Compound	Space group	System	Method	Nearest-neighbour Ag–O distance, charge state -3 [Å]	Distance of the Ag atom from the lattice site, charge -3 [Å]
HfZrO4	P21	Ag on Zr's site, an ordered alloy	DD-RSH-CAM	2.21	0.10